Ti₅Sn₃Si (space group P6₃/mcm), Mössbauer hyperfine parameters of 119Sn; DFT-r2SCAN; chemical isomer shift of tin relative to SnO₂ or CaSnO₃ 1.71 mm/s; tin quadrupole splitting Δ 1.10 mm/s; EFG tensor eigenvalue V_zz for Sn -12.6 ×10²¹ V/m²; η_Q(Sn) 0.53
Sr₃P₁₄ (space group P2₁/c); r2SCAN shifted to the HSE06 gap; computed absorption onset relative to the band gap 0.07 eV; direct absorption onset at α = 10 μm⁻¹ 2.82 eV; direct optical absorption coefficient α at λ = 589 nm 0.00 per μm; ideal solar cell efficiency for a 0.5 μm thick absorber with direct absorption only 10.1 %